Simulation summary

Formula	System	Method	Remark	Arsenic character of the conduction band edge [%]	Conduction band edge spin splitting (minority minus majority) [eV]
As-substituted 2H-MoTe2 (P63/mmc, 1.56% of Te replaced, N_As = 4.1×10²⁰ cm⁻³)	bulk layered crystal, periodic array of neutral dopants, at the undoped r2SCAN+rVV10 lattice, no spin-orbit coupling	TASK on r2SCAN+rVV10 geometries	not checked against measurements	0.2	0.005